First-principles data

Within r²SCAN+rVV10, the etch step (*N)2(*NH)SiF + HF(g) → (*N)2SiF2···*NH2 (HF adding across the Si-N back bond (to *NH); biaxially strained by +4%) on β-Si3N4(0001) with 6.0 NH2 and 6.0 NH per nm² (1.62 nm² cell) (remark: not checked against measurements) is found to have an adsorption energy before reaction (negative if bound) of -0.74 eV, a reaction energy (from the separated reactants to the product) of 0.02 eV and a reaction energy (from the separated reactants to the product, at the best site found) of -0.09 eV.
Within PBEsol on r²SCAN+rVV10 geometries, rock-salt MgO with 1 Be for Mg in 16 formula units ((001) film clamped to the lattice of TiN, space group Cm, pseudocubic axes a ≤ b) (remark: not checked against measurements) is found to have a mean Born effective charge of Mg along a of 1.97 e, a mean Born effective charge of Mg along b of 1.97 e, a mean Born effective charge of Mg along c of 1.96 e, a mean Born effective charge of Be along a of 2.00 e, a mean Born effective charge of Be along b of 2.00 e and a mean Born effective charge of Be along c of 2.05 e.
the reaction BOF<sub>2</sub>(g) → BF<sub>2</sub>(g) + O(g) was studied in CCSD(T)//ωB97X-D3(BJ) (remark: not checked against measurements), where its bond dissociation energy at 0 K equals 5.66 eV.
Within r²SCAN ΔSCF, an O atom (neighbours Ga at 1.85 Å (which has 4 O), In at 2.15 Å (6 O), In at 2.18 Å (6 O); 3.21 Å from the defect) at an O vacancy (charge 0; the missing O was bonded to 2 In and 1 Ga; nearest metals Ga at 1.6 Å, In at 1.9 Å, In at 2.6 Å, In at 3.5 Å and In at 3.7 Å) in amorphous In-Ga-Zn oxide (In:Ga:Zn = 3:1:1) (remark: not checked against measurements; a learned potential made the glass; it may ionize in a larger cell) is found to have a core-level O 1s binding-energy shift (relative to its element's mean in the defect-free film) of 0.50 eV.
Within r²SCAN+rVV10, Ta lattice-matched in-plane to an Al(111) substrate (3 atomic layers thick) is found to have a work function of 5.28 eV, a shortest distance from the first layer to substrate Al of 2.84 Å, a magnitude of the top layer's Hirshfeld spin moment per atom of 0.00 μB and a top layer's d-band centre relative to the Fermi level of 1.15 eV.
Within HSE06-D3(BJ)//r²SCAN+rVV10, the reaction Hf* + SiF4(g) → [1 Si in Hf's place]* + HfF4(g) at a top Hf atom (originally bonded to 6 O) on pristine monoclinic HfO<sub>2</sub>(-111) (1.31 nm^2 surface supercell) (remark: not checked against measurements) is found to have a reaction energy of the conversion of 2.58 eV.
(dimethylamino)trimethylsilane adsorbed on (2×2)-O/Ru(0001) with 1/4 ML of O at hcp sites (simulation cell cross-section 1.01 nm²) was studied in r²SCAN+rVV10, where its shortest distance from the molecule's H to the surface's Ru equals 2.05 Å and its net Bader charge of the adsorbed molecule equals 0.13 e.
Within ωB97M-V//ωB97X-D3(BJ), the appearance of H⁺ from gaseous PH(CF<sub>3</sub>) under electron impact (co-products: P(CF<sub>3</sub>) + 2 e⁻) (remark: not checked against measurements) is found to have a thermochemical threshold energy at 0 K of 16.77 eV.
Within HSE06-D3(BJ)//r²SCAN+rVV10, the etch step (*Si)2(*SiCl)Si• + XeF2(g) → (*Si)2(*SiCl)SiF + XeF(g) (the dangling bond taking F from XeF2) on Si(100)-(2×1), with one Cl on each dimer atom (1.18 nm² cell) (remark: this method missed its lab check on barriers; no saddle was found; semilocal DFT tends to lower or remove radicals' barriers) is found to have an overall barrier (largest rise from any state to a later one, desorption included) of 0.21 eV.
substitutional F on the O site in amorphous In-Zn-O (In:Zn = 1:1) (fourfold oxygen site, bonds before substitution 1.97, 1.98 and 2.02 Å to Zn and 2.21 Å to In, ε<sub>F</sub> at the CBM, ½F<sub>2</sub> and ½O<sub>2</sub> as references) was studied in HSE06 (relaxed in HSE06) (remark: a learned potential made the glass; not checked against measurements; one site in one model), where its formation energy (charge +1) equals -1.55 eV.
Within r²SCAN, H trapped at a vacancy of Ti in TiC in Fm-3m (H next to 5 Ti, host C displaced off the lattice sites) is found to have a vibrational energy ħω of H in the fixed host (lowest of three modes) of 90 meV, a vibrational energy ħω of H in the fixed host (middle of three modes) of 92 meV and a vibrational energy ħω of H in the fixed host (highest of three modes) of 149 meV.
tungsten at the Σ17 (530)[001] symmetric tilt boundary of bcc Mo (1 solute atom per 0.87 nm²) was studied in r²SCAN (remark: this method missed its lab check), where its segregation energy from a substitutional site in bulk Mo (negative if bound) (most stable site) equals 0.03 eV.
gas-phase silyl group transfer between AlH(CH<sub>3</sub>)<sub>2</sub> and SiH<sub>4</sub> producing AlH(SiH<sub>3</sub>)(CH<sub>3</sub>) and CH<sub>4</sub> was studied in ωB97X-D3(BJ), where its Al-Si distance (new bond in the first product) equals 2.44 Å, its Al-Si Mayer bond order (new bond in the first product) equals 0.92, its Hirshfeld charge on the Al in the first product equals 0.47 e, its H-C distance (new bond in the second product) equals 1.10 Å and its H-C Mayer bond order (new bond in the second product) equals 1.00.
Within GGA-PBEsol, tin-doped Hf<sub>0.5</sub>Zr<sub>0.5</sub>O<sub>2</sub> in the polar Pca2_1 phase, Sn on 18.8% of cation sites (cell relaxed to zero stress, single Hf<sub>13</sub>Zr<sub>13</sub>Sn<sub>6</sub>O<sub>64</sub> SQS, all units switched together via the tetragonal structure) (remark: not checked against measurements) is found to have a switching barrier of 48.0 meV per formula unit, an energy of the reversed state relative to the start, with the dopants left in place of 1.8 meV per formula unit and a spontaneous polarization (half the charge switched along c) of 47.4 μC/cm².
*Mo(OH) → *MoO + *H on Mo<sub>3</sub>Si(110) (Si-terminated) was studied in harmonic transition-state theory on r²SCAN+rVV10//rev-vdW-DF2 (remark: the same calculation in rev-vdW-DF2 missed its lab check on barriers; the barrier may be too low, as DFT didn't follow the whole path), where its log10 of the forward rate constant in s⁻¹ (200 °C) equals -2.3, its log10 of the forward rate constant in s⁻¹ (300 °C) equals 0.2, its log10 of the forward rate constant in s⁻¹ (400 °C) equals 2.0 and its log10 of the backward rate constant in s⁻¹ (300 °C, per site at unit coverages) equals 1.1.
the gas-phase dissociative electron attachment e⁻ + AlCl(NMe2)2 → Al(NMe2)2⁻ + Cl was studied in ωB97M-V//ωB97X-D3(BJ) (remark: not checked against measurements), where its thermochemical threshold energy at 0 K equals 4.08 eV.
Within a mean-field microkinetic model on optB88-vdW//rev-vdW-DF2 (worse than guessing on published processes), thermally activated (plasma-free) ALD of RuAl on RuAl(100) with Al termination, exposures in the order Ru<sub>3</sub>(CO)<sub>12</sub>, Al(CH<sub>3</sub>)<sub>2</sub>Cl, H<sub>2</sub> (doses: 10 Pa for 2 s then 100 Pa for 10 s then 100 Pa for 10 s, with 5 s purges) (remark: this model missed its lab check; growth from the precursor alone may be false; the model has no sink for the precursor's carbon, so any that stays limits growth; no growth of RuAl, with solid C favoured; that may be false, as this functional puts deposition too far uphill) is found to have a net Al growth per cycle (100 °C) of 0.00 atoms/nm² and a net Ru growth per cycle (100 °C) of 0.00 atoms/nm².
Within ωB97M(2)//PBE0-D3(BJ), the gas-phase reaction AsMe2I → AsMe2 + I is found to have a bond dissociation enthalpy at 298 K of 224.5 kJ/mol.
monoclinic (P21/c) HfO2 with Y on 12.5% of the cation sites and compensating vacancies on 3.12% of the O sites, with the dopants filling adjacent cation planes in turn, normal to the polar phase's a axis (Hf<sub>28</sub>Y<sub>4</sub>O<sub>62</sub> cell at its equilibrium lattice parameters) was studied in HSE (remark: not checked against measurements), where its shortest edge of the pseudocubic cell equals 5.174 Å, its middle edge of the pseudocubic cell equals 5.190 Å and its longest edge of the pseudocubic cell equals 5.336 Å.
the La + La system (two neutral atoms in free space) (pair energy minus the sum of the isolated-atom energies, lowest state found) was studied in scalar-relativistic ωB97M-V (remark: not checked against measurements), where its interaction energy (1.4 Å apart) equals 78.49 eV, its interaction energy (1.5 Å apart) equals 53.23 eV, its interaction energy (1.6 Å apart) equals 35.42 eV, its interaction energy (1.8 Å apart) equals 14.84 eV, its interaction energy (2 Å apart) equals 4.700 eV and its interaction energy (2.2 Å apart) equals -0.083 eV.
the aqueous-phase reaction between H<sub>2</sub>O<sub>2</sub> and SiH(SiH<sub>3</sub>)(OSiH<sub>3</sub>)<sub>2</sub> forming H<sub>2</sub>O and Si(OH)(SiH<sub>3</sub>)(OSiH<sub>3</sub>)<sub>2</sub> (un-ionized molecules at 1 M in pure water, without explicit solvation) was studied in PBE0-D3(BJ)/SMD//B3LYP-D4 (remark: checked against only a few measurements), where its Gibbs energy of reaction at 25 °C equals -441.9 kJ/mol.
An O atom (bonded to 2 Ga and 1 Zn; 3.77 Å from the defect) at an O vacancy (charge +2; the missing O was bonded to 1 In, 1 Ga and 1 Zn; nearest metals Zn at 2.0 Å, In at 2.3 Å, Ga at 2.9 Å, Zn at 3.2 Å and Ga at 3.3 Å) in InGaZnO<sub>4</sub> in a low-density amorphous state at 4.75 g/cm³ was studied in r²SCAN (remark: such values missed their lab check; a learned potential made the glass), where its quadrupole coupling C_Q of ¹⁷O equals 5.61 MHz and its field-gradient asymmetry η equals 0.60.
Within r²SCAN+rVV10, the band of the bend of OH bonded to Ge (2 modes per cell) at the reacting site after the step O-H* + MoO2Cl2 → O-MoO2Cl* + HCl on (2×1)-reconstructed Ge(100) surface with each dimer capped by one OH and one H and all OH on the same side of the row (supercell cross-section 1.3 nm²) (remark: not checked against measurements; this method's intensities are noisy on Si and Ge, and weak ones by twofold or more; the product may have lower forms) is found to have an infrared intensity (per cell, field normal to the surface) of 30 km/mol.
Within transition-state theory on optB88-vdW//r²SCAN+rVV10, the reaction OctPO3H2 → C8H18O3P* + H* (by O-H scission, opening one of the surface's Si-O bonds; OctPO3H2 = octylphosphonic acid) on methylated amorphous SiO<sub>2</sub> with 2.8 × 10¹⁴ Si-CH<sub>3</sub>/cm² and 1.4 × 10¹⁴ OH/cm² (SiOCH model) (2.90 nm² slab cell, gas phase at 10 Pa) (remark: r2SCAN+rVV10 missed its lab check on sticking probabilities; one patch of a glass that a learned potential made; the slab may have a lower form; with estimated vibrations) is found to have a log10 of the rate constant of the reaction from the adsorbed state in s⁻¹ (250 °C) of -2.3.